Compound, Space group, Case, Functional, Remark, Result
Ti3Cu2Ga, P4/mmm, -, LDA, doubtful: it includes the strain energy of another functional's geometry, energy of formation -0.2 eV/atom
LaBSiO5, P31, "neutral oxygen vacancy (V_{O}) (site 3 of 5), calculated in a cell of 24 atoms", r2SCAN, -, mean outward shift of the defect site's first shell of neighbours -0.212 Å; largest shift of a host atom 0.324 Å
Ga4NP2Sb, P3m1, "(11-20)-oriented surface, 5.7 Å slab", HSE06, -, computed band gap 1.3 eV
Cd5S2Te3, Imm2, "neutral cadmium vacancy (V_{Cd}) (next to 4 Te), 30-atom supercell, referenced to the pure elements", AM05, doubtful: it includes the strain energy of another functional's geometry, defect formation energy 2.3 eV
rhombohedral Ni3Se2, R32, -, r2SCAN+rVV10, -, density of states within about 0.2 eV of the Fermi level 0.410 states/eV per atom
InNiSn, F-43m, "copper on the nickel site (Cu_{Ni}), 1 in every 8 substituted", r2SCAN, -, substitution energy 0.5 eV
Be25As2Te27, R3m, long dopant–dopant distance, r2SCAN, -, computed widest gap near the Fermi level 0.964 eV; computed gap between filled and empty levels 0.000 eV
Ti4TaAl5, P4/mmm, "gallium on the aluminum site (Ga_{Al}) (site 2 of 3), 1 in every 20 substituted", PBEsol, -, substitution energy -0.1 eV
SrPd4In6, I-42m, -, HSE06, -, density of states within about 0.4 eV of the Fermi level 0.390 states/eV per atom
Sr3InO, Pm-3m, -, SG4, -, density of states within about 0.4 eV of the Fermi level 0.649 states/eV per atom
La2Ru2Ga2C, C2/m, "(100)-oriented surface, 12.9 Å slab", r2SCAN+SOC, -, density of states within about 0.2 eV of the Fermi level 0.577 states/eV per atom
In4HgSeTe2, P2/m, -, HSE06, -, density of states within about 0.4 eV of the Fermi level 0.317 states/eV per atom
HfV2P, Cmcm, "neutral vanadium vacancy (Vac_{V}), calculated in a cell of 24 atoms", PBEsol, -, density of states within about 0.4 eV of the Fermi level 0.756 states/eV per atom
ZrTiS2Se2, -, sheet, HSE03, -, electron affinity 5.3 eV
V2TiMoO8, Immm, "(001)-oriented surface, 9.8 Å slab", PBEsol, -, net moment 0.2 μB/atom
HfGaAl, P4/nmm, "tin on the gallium site (Sn_{Ga}), 1 in every 8 substituted", AM05, -, density of states within about 0.4 eV of the Fermi level 0.422 states/eV per atom